Computed values

According to DFT (r2SCAN), the N_i defect in monoclinic ZrO2 [P21/c, No. 14] (charge +3) (remark: such values missed their lab check) has an initial-state shift in O 1s core-electron binding energy (ΔCEBE) from its perfect-crystal value, for a single atom 2.9 Å from the defect center of 0.49 eV, an initial-state O 1s core-level binding-energy shift relative to the perfect crystal (single atom 3.1 Å from the defect center, lower value of the 2 inequivalent sites at that distance) of 0.60 eV, an initial-state O 1s core-level binding energy shift relative to the pristine crystal for an atom 3.1 Å from the defect center (higher value of 2 inequivalent site types at that distance) of 0.86 eV, an initial-state shift in O 1s core-electron binding energy (ΔCEBE) from its perfect-crystal value, for a single atom 3.2 Å from the defect center of 0.71 eV, an initial-state shift in O 1s core-electron binding energy (ΔCEBE) from its perfect-crystal value, for a single atom 3.3 Å from the defect center of 0.85 eV and an initial-state shift in O 1s core-electron binding energy (ΔCEBE) from its perfect-crystal value, for a single atom 4.2 Å from the defect center of 0.87 eV.
At the ωB97M-V/SMD//B3LYP-D4 with no outer waters level, the aqueous conversion of [Cu(CH3S)(H2O)4]⁺ (square pyramidal, doublet, ligand bound by 1 thiol S) to [Cu(CH3S)(H2O)3]⁺ (tetrahedral, doublet, ligand bound by 1 thiol S) (balanced by liquid water; ligand, in any protonation state: methanethiolate) (remark: not checked against measurements) shows a change in standard Gibbs free energy at 25 °C of 8.4 kJ/mol.
At the HISS level, Au_Si-H_i in diamond cubic Si (net spin 1 μB at charge +1 and 2 μB at charge 0) (remark: the spin is unsure; such values missed their lab check) shows a reorganization energy in charge state +1, from the optimized geometry of charge state 0 of 0.11 eV, a S_HR in charge state +1, from the geometry of charge state 0 of 4.7, a ħω_eff, charge state q = +1, along the +1/0 configuration coordinate of 23 meV, a reorganization energy in charge state 0, from the optimized geometry of charge state +1 of 0.11 eV, a S_HR in charge state 0, from the geometry of charge state +1 of 4.9 and a ħω_eff, charge state q = 0, along the +1/0 configuration coordinate of 23 meV.
At the RPBE ΔSCF on r²SCAN+rVV10 geometries level, a C atom (bonded to 3 H and C) of intact adsorbed Si(nPr)Cl3 on clean Ru(0001) surface (coverage 0.99 per nm²) (remark: its lab check passed, but had no case like this; at best metastable, as a reacted form is lower) shows a C 1s binding energy (referenced to the Fermi level, calibrated to one measured line) of 284.54 eV.
At the r²SCAN ΔSCF on r²SCAN+rVV10 geometries level, a C atom (bonded to 2 O and C) of intact adsorbed acetic acid on amorphous Al2O3 with 7.2 OH per nm² (coverage 0.90 per nm²) (remark: not checked against measurements; one small patch, and a learned potential made the glass; the surface is metastable, as it has a lower form) shows an initial-state contribution to the C 1s core-level shift relative to C bonded to 2 O and C in gas-phase AcOH of 1.22 eV.
At the hybrid DFT (HSE06) level, the C_O defect in low quartz (SiO2) (charge 0, spin 1, about C1 symmetry, nucleus: O with 2 Si at 1.61 to 1.62 Å, 2.78 Å from the atom with the most spin) shows an isotropic ¹⁷O hyperfine constant A_iso of -7.95 MHz, a uniaxial hyperfine constant b of the oxygen-17 nucleus (A∥ = a + 2b) of -2.73 MHz, a ¹⁷O NQCC of -5.18 MHz, a nuclear quadrupole coupling asymmetry η of 0.22, a Voronoi atomic spin population ρ of 0.036 electrons and a s-orbital spin population in the atom's PAW sphere of 0.002 electrons.
According to LAK on r²SCAN geometries, an H atom (neighbours Zn at 1.59 Å (which has 3 O), Zn at 1.74 Å (4 O); nearest O at 2.42 and 2.57 Å) at interstitial H (charge -1; as H on metal; nearest metals Zn at 1.6 Å, Zn at 1.7 Å, Ga at 2.5 Å, Ga at 2.8 Å and In at 3.5 Å) in amorphous form of InGaZnO4 (remark: such values missed their lab check, which had only other elements; a learned potential made the glass; usually not the lowest form at this charge; includes a lasting rearrangement of the glass) has a ²H quadrupole coupling constant C_Q of 0.073 MHz and an asymmetry parameter of the nuclear quadrupole interaction of 0.34.
At the r²SCAN with HSE06 band edges level, the Ru_i defect in A-La2O3 (remark: a lower state may be missing; a further charge may be stable) shows a minimum stable charge q_min of 0.00 e.
At the DD-RSH-CAM level, the Br_O defect in zircon-type ZrSiO4 shows a shortest Br–Si bond length, q = +1 of 2.16 angstrom, a Br dopant offset from the lattice site at q = +1 of 0.35 angstrom, a shortest Br–Zr bond length, q = -1 of 2.47 angstrom and a Br dopant offset from the lattice site at q = -1 of 0.30 angstrom.
At the DFT (r2SCAN) level, Al migration by the interstitial mechanism in β-Si3N4 [P63/m] (path: the lowest for long-range travel along one line, charge +3) (remark: not checked against measurements) shows a migration energy ΔE_m of 0.24 eV, an activation volume for migration (positive when the barrier increases with pressure) of 0.8 Å³, a strain derivative of the migration barrier for biaxial strain in the (001) plane (tensile positive) of -43 meV/% and a strain derivative of the migration barrier for uniaxial stress along [100] (tensile strain positive) of -13 meV/%.
According to DFT-PBEsol, a 4-atom Sb cluster on bare distorted cubic TaN(100) (unreacted with the surface) (remark: the same calculation in r2SCAN+rVV10 missed its lab check; a soft, vacancy-free slab, unlike the real crystal) has an energy of the heaped or upright form less the flat-lying form of 0.96 eV.
According to scalar-relativistic LDA, a free pair of neutral antimony and lutetium atoms (lowest electronic state found, relative to the separate atoms) (remark: not checked against measurements) has a pair potential V(r) at r = 0.4 Å of 7999.4 eV, a pair potential V(r) at r = 0.45 Å of 5495.8 eV, a pair potential V(r) at r = 0.5 Å of 3885.5 eV, a pair potential V(r) at r = 0.6 Å of 2098.1 eV, a pair potential V(r) at r = 0.7 Å of 1197.1 eV and a pair potential V(r) at r = 0.8 Å of 702.1 eV.
At the HSE06 on r²SCAN+rVV10 geometries level, Fe in place of Ti paired with a vacancy of O at the head-to-tail 90° domain wall on (101) in tetragonal PbTiO3 (charge +1, defect at (0.5, 0.5, 0.5) and (1, 0.5, 0.5) of the non-polar parent's cell, one defect per 89 Å² of wall) (remark: not checked against measurements; the periodic cell distorts the wall's potential step; uncorrected for its images' field, which can attract the wall) shows an energy of attraction between the defect and the domain wall (negative if they repel) of 0.035 eV and an absolute difference in defect energy between the two domains of 0.590 eV.
According to PBE0-D3(BJ)//ωB97X-D3(BJ), the gas-phase dissociative electron attachment e⁻ + BH2(OiPr) → BH2⁻ + OiPr (remark: not checked against measurements; a ground state's spin is unsure) has a reaction threshold energy from thermochemistry at 0 K of 5.47 eV.
According to RPBE//rev-vdW-DF2, the reaction MoCpCl2* → MoCl2* + (Cp)* on Mo(110) (remark: only an estimate, as no saddle converged) has a transition-state energy relative to the adsorbed reactant of 1.11 eV.
At the transition-state theory on rev-vdW-DF2//r²SCAN+rVV10 level, the reaction O-H* + Ru(tmm)(CO)3 → O-Ru(CO)3(tmm·H)* (Ru(tmm)(CO)3 = tricarbonyl(trimethylenemethane)ruthenium) at a full inhibitor layer of (dimethylamino)trimethylsilane (bound by SiMe3(NMe2) + H* → SiC3H9* + C2H7N; 3.4 per nm²), less one molecule per cell, on a-TiO2 with a surface OH coverage of 4.1 per nm² (1.46 nm² cell, gas at 10 Pa) (remark: not checked against measurements; one patch of a glass that a learned potential made; the product can fall back, so it assumes a further step that takes 1 s; with estimated vibrations) shows a log10 of the site-normalized net reaction rate in s⁻¹ at 150 °C, with competing channels neglected of -7.5, a log10 of the site-normalized net reaction rate in s⁻¹ at 250 °C, with competing channels neglected of -8.7 and a log10 of the site-normalized net reaction rate in s⁻¹ at 350 °C, with competing channels neglected of -9.6.